Calculated properties

compound & functional & remark & result \\
\hline
the gas-phase reaction C2H6 → C2H4 + H2 & PBE0-D3(BJ) & not checked against measurements & ΔH_298K of reaction 156.8 kJ mol⁻¹; ΔS$_{rxn}$ (298 K, 1 bar) 122 J/(mol K) \\
bimolecular gas-phase addition step HI + WOCl$_{4}$ → W(OH)Cl$_{4}$I & ωB97M-V//ωB97X-D3(BJ) & not checked against measurements & 298 K reaction enthalpy 52.8 kJ mol⁻¹; reaction Gibbs energy Δ$_{r}$G at 100 °C and 1 bar 103.5 kJ mol⁻¹; reaction Gibbs energy Δ$_{r}$G at 200 °C and 1 bar 117.5 kJ mol⁻¹; reaction Gibbs energy Δ$_{r}$G at 300 °C and 1 bar 131.4 kJ mol⁻¹; reaction Gibbs energy Δ$_{r}$G at 400 °C and 1 bar 145.2 kJ mol⁻¹ \\
gas-phase reaction cyclo[C(CH3)CH2CH2CH2CH] → cyclo[C(CH3)CHCH2CHCH] + H2 & ωB97M(2)//PBE0-D3(BJ) & not checked against measurements & ΔH_298K of reaction 106.5 kJ mol⁻¹ \\
the gas-phase reaction SiH3Cl + HF → SiH3F + HCl & ωB97M-V//PBE0-D3(BJ) & - & ΔH_298K for the reaction -36.3 kJ mol⁻¹; Gibbs free energy of reaction at 298 K and 1 bar -37 kJ mol⁻¹; Gibbs free energy of reaction at 500 K and 1 bar -37 kJ mol⁻¹; Gibbs free energy of reaction at 700 K and 1 bar -36 kJ mol⁻¹ \\